DFT results

1. gas-phase dissociative electron attachment e⁻ + MgH(tBu) → Mg(tBu) + H⁻: r2SCAN-D4//ωB97X-D3(BJ) (remark: not checked against measurements) thermochemical reaction threshold ΔE(0 K) 2.03 eV